Simulation summary

## interstitial C near the a-HfO2/a-InGaZn4O7 interface, 4.5 Å into the amorphous InGaZn4O7 from interface 2, bonded to 3 O at charge +4, bonded to 1 Ga + 2 O at charge +2
TASK results
remark: one site in one model; the glass itself may hold the carrier; not converged with the cell's size; the same calculation in HSE06 missed its lab check
(+4/+2) charge transition level above the VBM of amorphous InGaZn4O7: 1.26 eV

## substitutional nitrogen (N_O) near the interface in an amorphous Al2O3-on-InGaZn4O7 stack, both layers amorphous, 2.3 Å into the amorphous Al2O3 from interface 1, at a site bonded to 4 Al
HISS results
remark: one site in one model; a metastable level in HSE06; the same calculation in HSE06 missed its lab check
(+1/0) charge transition level above the VBM of amorphous InGaZn4O7: 2.15 eV